Relaxed structures from a DFT study of Mg on Sc's site next to Zr on Sc's site in Sc2O3 (Ia-3)

They can include metastable forms and reference structures, such as a clean host or a free molecule. Learned potentials proposed many of the starting structures, and made any amorphous part.

A periodic cell (MgO96Sc62Zr), relaxed in HSE06:
160
Lattice="0 9.8249 9.8249 -9.8249 -9.8249 0 0 -9.8249 9.8249" pbc="T T T"
O -1.543 -1.163 1.06
O -3.846 -3.395 1.168
O -6.078 -5.98 1.516
Sc -7.368 -7.364 2.461
Sc -4.565 -4.915 2.456
Sc -2.463 -2.473 2.479
Sc -0.353 0.022 2.489
O -8.651 -8.756 3.391
O -6.079 -3.842 3.397
O -3.748 -1.071 3.39
O -5.98 -8.307 3.747
O -3.845 -6.426 3.747
O -1.07 -1.528 3.74
O -8.297 -6.078 3.839
O -3.398 -3.748 3.846
O -1.499 1.156 3.851
Sc -0.03 2.459 4.545
Sc -4.917 -2.451 4.564
Sc -7.374 -9.468 4.911
Sc -2.454 -5.263 4.907
Sc -7.372 -4.562 4.91
Sc -2.449 -0.332 4.902
Sc -4.918 -7.364 5.26
Sc -0.001 -2.456 5.266
O -8.306 -10.99 5.98
O -3.397 -8.655 5.982
O -6.426 -6.078 5.984
O -1.516 -3.749 5.979
O -3.399 1.167 5.987
O -8.754 -8.308 6.077
O -1.072 -6.431 6.075
O -5.984 -3.395 6.08
O -3.847 -1.516 6.078
O -1.071 3.392 6.088
O -8.658 -13.666 6.43
O -6.076 -8.757 6.428
O -3.746 -5.979 6.428
O -8.661 -3.845 6.43
O -1.164 -1.069 6.426
Sc -4.572 -9.828 7.345
Sc -2.459 -7.341 7.341
Sc -7.37 -12.281 7.366
Sc -9.473 -9.822 7.365
Sc -7.376 -7.368 7.367
Sc -5.269 -4.909 7.374
Sc -0.352 -4.904 7.372
Sc -7.367 -2.46 7.371
Sc -2.459 -2.455 7.369
Sc -4.562 0.001 7.366
Sc -2.46 2.458 7.368
Sc -0.356 4.906 7.365
O -8.657 -15.801 8.31
O -6.067 -10.897 8.309
O -1.188 -8.766 8.324
O -8.659 -5.983 8.309
O -3.75 -3.846 8.308
O -6.083 -1.07 8.311
O -1.165 1.068 8.312
O -8.751 -11.34 8.658
O -3.839 -8.312 8.66
O -5.978 -6.432 8.663
O -1.514 -6.088 8.748
O -1.068 -3.399 8.656
O -8.761 -1.518 8.66
O -3.846 1.514 8.663
O -1.071 6.432 8.661
O -6.428 -13.57 8.759
O -3.378 -10.977 8.77
O -8.306 -8.659 8.757
O -6.432 -3.749 8.757
O -3.397 -1.166 8.756
O -1.517 3.749 8.761
Sc -9.808 -17.175 9.481
Sc -4.926 -12.294 9.476
Sc -4.909 -2.458 9.475
Sc -0.003 2.455 9.472
Sc -7.369 -15.086 9.829
Sc -7.369 -10.176 9.828
Sc -7.371 -5.269 9.826
Sc -2.468 -4.577 9.841
Sc -7.373 -0.353 9.83
Sc -2.458 0.352 9.824
Sc -2.456 5.267 9.826
Zr -2.459 -9.441 9.857
Sc -4.915 -7.335 10.202
Sc -9.811 -2.469 10.181
Sc -0.003 -2.46 10.176
Sc -4.914 2.454 10.176
O -8.308 -13.57 10.893
O -6.428 -8.659 10.902
O -3.414 -6.078 10.882
O -8.31 -3.749 10.892
O -1.515 -1.163 10.894
O -6.432 1.166 10.892
O -3.397 3.749 10.894
O -8.756 -16.255 10.99
O -5.982 -11.343 10.991
O -1.057 -8.336 10.973
O -8.76 -6.43 10.992
O -3.84 -3.388 10.991
O -5.987 -1.515 10.991
O -1.071 1.519 10.992
O -8.659 -10.892 11.342
O -3.739 -8.782 11.306
O -6.09 -5.98 11.348
O -1.167 -3.84 11.338
O -8.673 -1.076 11.341
O -3.749 1.07 11.344
O -1.165 5.987 11.344
Sc -9.491 -14.749 12.294
Sc -7.376 -12.286 12.28
Sc -5.271 -9.825 12.289
Sc -7.371 -7.371 12.283
Mg -2.451 -7.338 12.314
Sc -9.471 -4.915 12.284
Sc -4.538 -4.939 12.289
Sc -7.366 -2.457 12.285
Sc -2.458 -2.46 12.278
Sc -5.267 0 12.281
Sc -0.355 -0.002 12.279
Sc -2.459 2.455 12.278
O -8.663 -8.756 13.223
O -1.154 -5.967 13.239
O -6.076 -3.843 13.221
O -3.748 -1.065 13.224
O -1.167 3.845 13.22
O -8.758 -13.22 13.575
O -5.986 -8.314 13.571
O -3.856 -6.415 13.585
O -8.755 -3.398 13.572
O -1.069 -1.514 13.575
O -6.432 -10.991 13.67
O -8.311 -6.079 13.67
O -3.39 -3.739 13.669
O -6.431 -1.165 13.668
O -1.52 1.167 13.669
Sc -4.912 -2.464 14.377
Sc 0.001 2.454 14.38
Sc -7.366 -9.469 14.738
Sc -2.455 -5.285 14.71
Sc -7.364 -4.559 14.735
Sc -2.456 -0.353 14.733
Sc -4.896 -7.358 15.076
Sc -0.001 -2.462 15.089
O -8.31 -10.99 15.811
O -6.431 -6.077 15.807
O -1.518 -3.746 15.808
O -8.762 -8.309 15.904
O -5.979 -3.395 15.904
O -3.845 -1.515 15.909
O -6.084 -8.758 16.255
O -3.748 -5.983 16.268
O -1.167 -1.066 16.261
Sc -9.459 -9.835 17.183
Sc -7.363 -7.368 17.19
Sc -5.264 -4.917 17.189
Sc -2.449 -2.476 17.177
O -3.748 -3.833 18.136
O -5.983 -6.429 18.485
O -8.321 -8.659 18.578

A periodic cell (MgO96Sc62Zr, charge -2), relaxed in HSE06:
160
Lattice="0 9.8249 9.8249 -9.8249 -9.8249 0 0 -9.8249 9.8249" pbc="T T T"
O -1.424 -1.168 1.045
O -3.86 -3.481 1.17
O -6.083 -5.986 1.518
Sc -2.559 -2.36 2.368
Sc -7.372 -7.36 2.454
Sc -4.569 -4.913 2.465
Sc -0.339 0.024 2.485
O -8.638 -8.755 3.398
O -6.096 -3.857 3.411
O -3.747 -1.054 3.488
O -5.973 -8.304 3.748
O -1.073 -1.508 3.736
O -3.841 -6.435 3.754
O -8.294 -6.083 3.842
O -3.421 -3.741 3.844
O -1.48 1.163 3.879
Sc -4.916 -2.449 4.576
Sc -0.027 2.456 4.551
Sc -7.37 -9.466 4.915
Sc -2.465 -5.247 4.907
Sc -7.374 -4.567 4.912
Sc -2.44 -0.33 4.908
Sc -4.909 -7.362 5.271
Sc -0.008 -2.449 5.253
O -8.306 -10.986 5.977
O -3.393 -8.655 5.986
O -6.429 -6.08 5.988
O -1.52 -3.745 5.982
O -3.4 1.172 5.994
O -8.749 -8.305 6.081
O -1.075 -6.428 6.08
O -5.983 -3.401 6.09
O -3.851 -1.522 6.112
O -1.07 3.384 6.091
O -8.66 -13.666 6.426
O -6.074 -8.75 6.424
O -3.749 -5.98 6.436
O -8.653 -3.846 6.438
O -1.159 -1.074 6.438
Sc -4.55 -9.831 7.338
Sc -7.34 -12.295 7.395
Sc -9.466 -9.829 7.364
Sc -7.367 -7.374 7.376
Sc -2.438 -7.379 7.385
Sc -5.268 -4.91 7.377
Sc -0.35 -4.914 7.374
Sc -7.369 -2.45 7.366
Sc -2.457 -2.452 7.37
Sc -4.561 0.005 7.366
Sc -2.467 2.462 7.365
Sc -0.351 4.905 7.361
O -8.672 -15.817 8.311
O -6.045 -10.875 8.314
O -1.17 -8.758 8.282
O -8.658 -5.986 8.307
O -3.752 -3.838 8.308
O -6.078 -1.068 8.312
O -1.166 1.063 8.31
O -3.274 -10.957 8.593
O -1.055 6.417 8.641
O -6.47 -13.591 8.737
O -8.751 -11.342 8.658
O -3.863 -8.325 8.705
O -5.984 -6.421 8.666
O -1.065 -3.396 8.655
O -8.751 -1.521 8.656
O -3.845 1.516 8.668
O -8.313 -8.66 8.753
O -1.524 -6.082 8.758
O -6.434 -3.745 8.765
O -3.394 -1.161 8.764
O -1.512 3.74 8.759
Sc -0.037 -7.403 9.492
Sc -4.911 -2.451 9.473
Sc -0.001 2.454 9.471
Sc -4.771 -12.1 9.578
Sc -7.376 -15.078 9.817
Sc -7.374 -10.193 9.83
Sc -7.375 -5.271 9.833
Sc -2.471 -4.561 9.84
Sc -7.374 -0.354 9.828
Sc -2.46 0.357 9.823
Sc -2.456 5.255 9.823
Zr -2.642 -9.539 10.007
Sc -4.914 -7.315 10.228
Sc -9.807 -2.475 10.174
Sc -0.005 -2.463 10.18
Sc -4.918 2.458 10.18
O -8.342 -13.586 10.899
O -6.427 -8.675 10.883
O -3.426 -6.011 10.879
O -8.299 -3.752 10.9
O -1.528 -1.16 10.888
O -6.429 1.164 10.894
O -3.392 3.722 10.893
O -8.769 -16.275 10.997
O -6.126 -11.435 10.977
O -1.095 -8.35 10.999
O -8.766 -6.428 10.989
O -3.844 -3.359 10.992
O -5.978 -1.514 10.991
O -1.074 1.521 10.991
O -8.7 -10.894 11.346
O -1.177 -3.836 11.343
O -8.634 -1.071 11.349
O -3.749 1.066 11.346
O -1.169 5.984 11.317
O -3.753 -8.579 11.448
O -6.098 -5.972 11.357
Sc -5.158 -9.934 12.118
Sc -9.496 -14.759 12.288
Sc -7.4 -12.286 12.299
Sc -7.349 -7.399 12.297
Mg -2.443 -7.309 12.325
Sc -9.486 -4.907 12.278
Sc -4.538 -4.925 12.292
Sc -7.367 -2.456 12.283
Sc -2.46 -2.452 12.275
Sc -5.269 0.004 12.28
Sc -0.363 0.002 12.277
Sc -2.461 2.459 12.282
O -8.67 -8.759 13.218
O -1.155 -5.963 13.248
O -6.079 -3.84 13.222
O -3.747 -1.057 13.209
O -1.173 3.848 13.222
O -8.781 -13.245 13.584
O -6.005 -8.276 13.589
O -3.86 -6.379 13.599
O -8.756 -3.395 13.569
O -1.068 -1.512 13.563
O -6.427 -11.006 13.657
O -8.319 -6.077 13.672
O -3.387 -3.727 13.668
O -6.429 -1.16 13.666
O -1.522 1.171 13.671
Sc -9.82 -7.367 14.387
Sc -4.914 -2.459 14.369
Sc -7.334 -9.473 14.708
Sc -2.46 -5.283 14.717
Sc -7.367 -4.561 14.742
Sc -2.451 -0.355 14.729
Sc -9.817 -12.282 15.086
Sc -4.912 -7.355 15.069
O -8.297 -10.995 15.803
O -6.435 -6.066 15.821
O -1.493 -3.761 15.781
O -8.753 -8.308 15.897
O -5.975 -3.387 15.899
O -3.845 -1.518 15.861
O -1.153 -1.075 16.221
O -6.08 -8.758 16.263
O -3.744 -5.973 16.282
Sc -2.45 -2.489 17.147
Sc -9.48 -9.821 17.19
Sc -7.371 -7.367 17.194
Sc -5.265 -4.882 17.227
O -3.734 -3.814 18.142
O -5.984 -6.437 18.492
O -8.315 -8.667 18.585

A periodic cell (MgO96Sc62Zr), relaxed in DD-r2SCAN (23.5% exact exchange):
160
Lattice="0 9.7988 9.7988 -9.7988 -9.7988 0 0 -9.7988 9.7988" pbc="T T T"
O -1.537 -1.161 1.059
O -3.835 -3.385 1.166
O -6.062 -5.963 1.513
Sc -4.555 -4.901 2.45
Sc -7.348 -7.344 2.454
Sc -2.455 -2.467 2.473
Sc -0.35 0.022 2.483
O -8.628 -8.733 3.382
O -6.062 -3.833 3.388
O -3.738 -1.068 3.381
O -5.963 -8.285 3.737
O -3.835 -6.41 3.737
O -1.066 -1.524 3.731
O -8.275 -6.063 3.831
O -3.389 -3.738 3.837
O -1.498 1.154 3.84
Sc -0.03 2.452 4.534
Sc -4.903 -2.445 4.555
Sc -7.354 -9.445 4.898
Sc -2.447 -5.247 4.894
Sc -7.353 -4.552 4.897
Sc -2.443 -0.329 4.89
Sc -4.905 -7.345 5.245
Sc -0.001 -2.449 5.25
O -8.283 -10.962 5.963
O -3.388 -8.632 5.966
O -6.41 -6.062 5.968
O -1.512 -3.739 5.963
O -3.389 1.164 5.971
O -8.732 -8.285 6.061
O -1.068 -6.414 6.06
O -5.967 -3.386 6.065
O -3.837 -1.512 6.062
O -1.066 3.382 6.072
O -8.634 -13.631 6.413
O -6.061 -8.733 6.412
O -3.735 -5.962 6.411
O -8.637 -3.835 6.414
O -1.162 -1.065 6.41
Sc -7.351 -12.248 7.347
Sc -9.45 -9.796 7.346
Sc -4.563 -9.802 7.325
Sc -7.356 -7.348 7.347
Sc -2.452 -7.322 7.323
Sc -2.452 -2.449 7.35
Sc -4.552 0.001 7.347
Sc -2.453 2.451 7.349
Sc -0.353 4.893 7.345
Sc -5.252 -4.896 7.355
Sc -0.349 -4.891 7.353
Sc -7.347 -2.453 7.352
O -8.633 -15.758 8.287
O -6.051 -10.867 8.287
O -1.184 -8.742 8.301
O -8.635 -5.965 8.287
O -3.738 -3.836 8.286
O -6.067 -1.066 8.29
O -1.162 1.064 8.29
O -8.728 -11.31 8.635
O -3.83 -8.289 8.638
O -5.96 -6.415 8.64
O -1.064 -3.389 8.633
O -8.738 -1.514 8.637
O -3.836 1.511 8.64
O -1.067 6.416 8.638
O -6.411 -13.534 8.736
O -3.369 -10.949 8.747
O -8.283 -8.635 8.735
O -1.51 -6.072 8.725
O -6.415 -3.739 8.735
O -3.387 -1.164 8.734
O -1.513 3.739 8.739
Sc -0.002 2.449 9.45
Sc -9.782 -17.129 9.458
Sc -4.913 -12.261 9.454
Sc -4.896 -2.452 9.453
Sc -7.349 -15.044 9.803
Sc -7.349 -10.146 9.802
Zr -2.453 -9.417 9.832
Sc -7.35 -5.253 9.8
Sc -2.46 -4.568 9.816
Sc -7.353 -0.35 9.804
Sc -2.451 0.349 9.798
Sc -2.449 5.251 9.8
Sc -0.002 -2.453 10.147
Sc -4.9 2.448 10.148
Sc -4.901 -7.315 10.174
Sc -9.784 -2.463 10.152
O -8.285 -13.534 10.864
O -6.41 -8.635 10.872
O -1.054 -8.31 10.946
O -3.4 -6.065 10.855
O -8.287 -3.739 10.863
O -1.511 -1.16 10.865
O -6.415 1.164 10.863
O -3.387 3.739 10.865
O -8.732 -16.212 10.962
O -5.965 -11.312 10.963
O -8.736 -6.413 10.963
O -3.83 -3.38 10.963
O -5.97 -1.511 10.963
O -1.067 1.515 10.964
O -8.635 -10.862 11.312
O -3.728 -8.756 11.281
O -6.073 -5.963 11.319
O -1.164 -3.83 11.309
O -8.649 -1.072 11.312
O -3.738 1.067 11.314
O -1.162 5.97 11.315
Sc -7.355 -12.253 12.248
Sc -2.451 -2.453 12.246
Sc -5.251 0 12.249
Sc -0.352 -0.002 12.247
Sc -2.452 2.449 12.246
Sc -9.468 -14.709 12.261
Sc -5.254 -9.798 12.257
Sc -7.351 -7.351 12.251
Mg -2.444 -7.318 12.283
Sc -9.447 -4.902 12.252
Sc -4.526 -4.927 12.257
Sc -7.346 -2.451 12.253
O -8.64 -8.733 13.188
O -1.152 -5.952 13.201
O -6.059 -3.834 13.185
O -3.737 -1.062 13.189
O -1.164 3.836 13.185
O -8.735 -13.184 13.538
O -5.97 -8.291 13.535
O -3.844 -6.402 13.547
O -8.732 -3.389 13.536
O -1.065 -1.51 13.539
O -6.415 -10.962 13.635
O -8.288 -6.063 13.635
O -3.38 -3.729 13.634
O -6.414 -1.162 13.633
O -1.517 1.164 13.634
Sc -9.798 -7.351 14.344
Sc -4.898 -2.458 14.341
Sc -7.346 -9.446 14.7
Sc -2.448 -5.271 14.671
Sc -7.343 -4.549 14.696
Sc -2.449 -0.35 14.694
Sc -4.883 -7.34 15.034
Sc -0.001 -2.455 15.047
O -8.288 -10.961 15.768
O -6.413 -6.061 15.764
O -1.514 -3.737 15.765
O -8.739 -8.286 15.863
O -5.962 -3.385 15.862
O -3.836 -1.511 15.867
O -6.068 -8.735 16.213
O -3.737 -5.967 16.225
O -1.165 -1.062 16.219
Sc -9.436 -9.808 17.139
Sc -7.343 -7.348 17.145
Sc -5.247 -4.904 17.144
Sc -2.444 -2.47 17.131
O -3.738 -3.824 18.088
O -5.966 -6.412 18.436
O -8.298 -8.636 18.53

A periodic cell (MgO96Sc62Zr, charge -2), relaxed in DD-r2SCAN (23.5% exact exchange):
160
Lattice="0 9.7988 9.7988 -9.7988 -9.7988 0 0 -9.7988 9.7988" pbc="T T T"
O -1.416 -1.165 1.042
O -3.849 -3.473 1.165
O -6.066 -5.969 1.513
Sc -7.351 -7.341 2.447
Sc -2.549 -2.356 2.362
Sc -4.557 -4.901 2.457
Sc -0.336 0.025 2.476
O -8.614 -8.733 3.387
O -6.078 -3.848 3.4
O -3.737 -1.051 3.478
O -5.954 -8.281 3.736
O -3.83 -6.418 3.742
O -1.069 -1.506 3.724
O -8.272 -6.068 3.831
O -3.408 -3.731 3.832
O -1.478 1.161 3.867
Sc -0.026 2.449 4.538
Sc -4.902 -2.442 4.564
Sc -7.349 -9.443 4.9
Sc -2.456 -5.232 4.893
Sc -7.353 -4.557 4.899
Sc -2.433 -0.327 4.894
Sc -0.006 -2.443 5.236
Sc -4.895 -7.342 5.253
O -8.281 -10.958 5.96
O -3.382 -8.632 5.968
O -6.411 -6.064 5.971
O -1.514 -3.735 5.964
O -3.389 1.169 5.977
O -8.725 -8.283 6.064
O -1.07 -6.412 6.063
O -5.966 -3.392 6.073
O -3.84 -1.519 6.095
O -1.065 3.375 6.073
O -8.635 -13.631 6.409
O -6.057 -8.727 6.406
O -3.737 -5.964 6.418
O -8.628 -3.836 6.421
O -1.155 -1.071 6.42
Sc -9.442 -9.802 7.343
Sc -4.539 -9.806 7.316
Sc -7.348 -2.444 7.346
Sc -2.449 -2.446 7.35
Sc -4.549 0.005 7.345
Sc -2.459 2.455 7.345
Sc -0.347 4.892 7.34
Sc -7.319 -12.26 7.374
Sc -7.346 -7.354 7.355
Sc -2.433 -7.361 7.366
Sc -5.251 -4.897 7.357
Sc -0.346 -4.901 7.354
O -8.646 -15.774 8.288
O -6.03 -10.844 8.29
O -1.168 -8.737 8.261
O -8.633 -5.969 8.284
O -3.74 -3.829 8.285
O -6.061 -1.064 8.289
O -1.163 1.059 8.286
O -8.728 -11.313 8.634
O -3.266 -10.929 8.566
O -5.967 -6.404 8.642
O -1.06 -3.387 8.631
O -8.727 -1.517 8.632
O -3.835 1.513 8.643
O -1.05 6.401 8.617
O -6.444 -13.549 8.719
O -8.29 -8.636 8.73
O -3.855 -8.302 8.679
O -1.519 -6.065 8.734
O -6.416 -3.735 8.741
O -3.384 -1.159 8.74
O -1.508 3.729 8.735
Sc -4.897 -2.445 9.449
Sc 0 2.447 9.447
Sc -0.036 -7.383 9.469
Sc -4.761 -12.071 9.552
Sc -7.354 -15.035 9.791
Sc -7.354 -10.163 9.804
Sc -7.353 -5.255 9.806
Sc -2.462 -4.551 9.812
Sc -7.353 -0.351 9.8
Sc -2.452 0.354 9.796
Sc -2.449 5.24 9.796
Zr -2.636 -9.518 9.981
Sc -9.779 -2.468 10.143
Sc -0.004 -2.456 10.15
Sc -4.898 -7.294 10.199
Sc -4.903 2.452 10.15
O -8.318 -13.549 10.868
O -6.11 -11.404 10.947
O -6.409 -8.651 10.85
O -3.411 -5.997 10.85
O -8.275 -3.742 10.869
O -1.524 -1.157 10.857
O -6.411 1.161 10.863
O -3.381 3.711 10.862
O -8.743 -16.231 10.966
O -1.091 -8.323 10.973
O -8.742 -6.413 10.96
O -3.833 -3.35 10.962
O -5.96 -1.51 10.961
O -1.069 1.518 10.961
O -8.676 -10.864 11.315
O -6.081 -5.954 11.326
O -1.172 -3.826 11.312
O -8.609 -1.067 11.319
O -3.737 1.063 11.315
O -1.166 5.969 11.289
O -3.742 -8.55 11.422
Sc -5.142 -9.905 12.088
Sc -9.461 -4.894 12.245
Sc -7.345 -2.45 12.25
Sc -2.452 -2.446 12.242
Sc -5.252 0.003 12.246
Sc -0.359 0.002 12.244
Sc -2.452 2.452 12.248
Sc -9.472 -14.721 12.253
Sc -7.38 -12.254 12.265
Sc -7.328 -7.379 12.262
Mg -2.436 -7.29 12.292
Sc -4.526 -4.912 12.258
O -8.645 -8.736 13.182
O -1.153 -5.949 13.208
O -6.062 -3.831 13.185
O -3.735 -1.054 13.171
O -1.168 3.838 13.186
O -8.757 -13.21 13.547
O -5.983 -8.26 13.547
O -8.731 -3.386 13.532
O -1.063 -1.508 13.526
O -6.41 -10.978 13.62
O -3.847 -6.365 13.56
O -8.293 -6.062 13.635
O -3.376 -3.717 13.632
O -6.411 -1.157 13.63
O -1.517 1.168 13.634
Sc -4.899 -2.453 14.331
Sc -9.793 -7.348 14.35
Sc -7.314 -9.451 14.669
Sc -2.451 -5.268 14.676
Sc -7.345 -4.551 14.702
Sc -2.444 -0.352 14.688
Sc -9.79 -12.25 15.042
Sc -4.896 -7.338 15.024
O -1.487 -3.752 15.736
O -8.273 -10.966 15.759
O -6.416 -6.052 15.776
O -3.834 -1.515 15.817
O -8.73 -8.286 15.855
O -5.957 -3.378 15.856
O -6.063 -8.736 16.218
O -3.732 -5.957 16.237
O -1.149 -1.072 16.177
Sc -9.457 -9.795 17.144
Sc -7.35 -7.348 17.147
Sc -2.441 -2.483 17.099
Sc -5.246 -4.87 17.179
O -3.721 -3.806 18.092
O -5.966 -6.419 18.441
O -8.292 -8.643 18.535

A periodic cell (MgO96Sc62Zr), relaxed in r2SCAN:
160
Lattice="0 9.8338 9.8338 -9.8338 -9.8338 0 0 -9.8338 9.8338" pbc="T T T"
O -1.542 -1.169 1.061
O -3.851 -3.396 1.172
O -6.085 -5.982 1.519
Sc -7.374 -7.37 2.463
Sc -4.569 -4.919 2.458
Sc -2.464 -2.476 2.482
Sc -0.352 0.022 2.492
O -8.657 -8.767 3.394
O -6.086 -3.848 3.399
O -3.749 -1.068 3.392
O -5.982 -8.314 3.749
O -3.851 -6.433 3.749
O -1.068 -1.53 3.743
O -8.304 -6.086 3.847
O -3.4 -3.749 3.853
O -1.504 1.161 3.855
Sc -4.921 -2.453 4.569
Sc -0.029 2.461 4.55
Sc -7.38 -9.478 4.916
Sc -2.456 -5.267 4.912
Sc -7.379 -4.567 4.915
Sc -2.451 -0.332 4.907
Sc -4.923 -7.371 5.265
Sc -0.001 -2.458 5.271
O -8.312 -11.002 5.983
O -3.399 -8.661 5.984
O -6.433 -6.085 5.987
O -1.518 -3.75 5.982
O -3.4 1.17 5.99
O -8.765 -8.315 6.085
O -1.07 -6.438 6.083
O -5.986 -3.397 6.088
O -3.852 -1.518 6.086
O -1.068 3.394 6.095
O -8.664 -13.682 6.437
O -6.084 -8.767 6.435
O -3.747 -5.981 6.435
O -8.666 -3.851 6.438
O -1.167 -1.067 6.433
Sc -2.461 -7.347 7.348
Sc -7.377 -12.292 7.373
Sc -9.482 -9.831 7.372
Sc -4.577 -9.837 7.351
Sc -7.382 -7.374 7.374
Sc -5.273 -4.913 7.381
Sc -0.352 -4.909 7.38
Sc -7.373 -2.462 7.378
Sc -2.46 -2.457 7.376
Sc -4.567 0.001 7.373
Sc -2.462 2.46 7.376
Sc -0.355 4.91 7.372
O -8.662 -15.813 8.316
O -6.075 -10.904 8.316
O -1.189 -8.775 8.328
O -8.665 -5.985 8.315
O -3.75 -3.852 8.315
O -6.09 -1.068 8.318
O -1.168 1.066 8.319
O -8.762 -11.351 8.664
O -3.848 -8.318 8.665
O -5.98 -6.438 8.669
O -1.065 -3.401 8.662
O -8.771 -1.521 8.666
O -3.851 1.517 8.669
O -1.069 6.439 8.667
O -6.435 -13.581 8.77
O -3.382 -10.992 8.779
O -8.312 -8.664 8.768
O -1.516 -6.095 8.759
O -6.439 -3.75 8.769
O -3.399 -1.17 8.767
O -1.519 3.751 8.772
Sc -9.817 -17.191 9.49
Sc -4.931 -12.305 9.485
Sc -4.913 -2.46 9.485
Sc -0.003 2.457 9.482
Sc -7.376 -15.099 9.838
Sc -7.375 -10.184 9.837
Sc -7.377 -5.273 9.835
Sc -7.379 -0.353 9.839
Sc -2.459 0.352 9.833
Sc -2.458 5.272 9.835
Zr -2.462 -9.451 9.866
Sc -2.47 -4.583 9.851
Sc -4.919 -7.34 10.211
Sc -9.819 -2.472 10.19
Sc -0.002 -2.462 10.185
Sc -4.918 2.457 10.186
O -8.315 -13.58 10.9
O -6.434 -8.664 10.909
O -3.412 -6.088 10.893
O -8.316 -3.751 10.899
O -1.517 -1.166 10.901
O -6.438 1.17 10.9
O -3.399 3.75 10.902
O -8.766 -16.27 11.003
O -5.984 -11.353 11.003
O -1.056 -8.338 10.99
O -8.77 -6.436 11.004
O -3.847 -3.391 11.003
O -5.989 -1.517 11.004
O -1.069 1.521 11.005
O -3.74 -8.785 11.325
O -1.17 -3.846 11.35
O -8.665 -10.899 11.353
O -6.096 -5.981 11.36
O -8.677 -1.074 11.353
O -3.749 1.068 11.355
O -1.168 5.989 11.356
Sc -9.5 -14.762 12.306
Sc -7.382 -12.297 12.292
Sc -5.275 -9.833 12.3
Sc -7.378 -7.378 12.295
Mg -2.453 -7.346 12.324
Sc -9.479 -4.919 12.296
Sc -4.542 -4.943 12.301
Sc -7.372 -2.459 12.297
Sc -2.46 -2.462 12.289
Sc -5.271 0 12.293
Sc -0.354 -0.002 12.291
Sc -2.461 2.458 12.29
O -8.669 -8.767 13.234
O -1.159 -5.973 13.248
O -6.083 -3.85 13.232
O -3.749 -1.064 13.235
O -1.17 3.852 13.231
O -8.768 -13.231 13.585
O -5.988 -8.32 13.582
O -3.858 -6.425 13.593
O -8.765 -3.4 13.583
O -1.067 -1.516 13.586
O -6.438 -11.002 13.685
O -8.317 -6.087 13.686
O -3.392 -3.741 13.685
O -6.437 -1.168 13.683
O -1.522 1.17 13.685
Sc -9.832 -7.378 14.394
Sc -4.916 -2.466 14.391
Sc -2.457 -5.29 14.724
Sc -7.37 -4.564 14.749
Sc -2.458 -0.353 14.746
Sc -7.372 -9.478 14.752
Sc -4.9 -7.365 15.089
Sc -0.001 -2.463 15.103
O -8.316 -11.001 15.822
O -6.437 -6.084 15.818
O -1.52 -3.748 15.819
O -8.772 -8.315 15.921
O -5.981 -3.397 15.921
O -3.852 -1.517 15.925
O -6.091 -8.769 16.272
O -3.748 -5.986 16.284
O -1.17 -1.064 16.278
Sc -9.468 -9.843 17.199
Sc -7.369 -7.375 17.206
Sc -5.268 -4.922 17.205
Sc -2.452 -2.479 17.192
O -3.749 -3.841 18.152
O -5.985 -6.436 18.5
O -8.327 -8.665 18.598
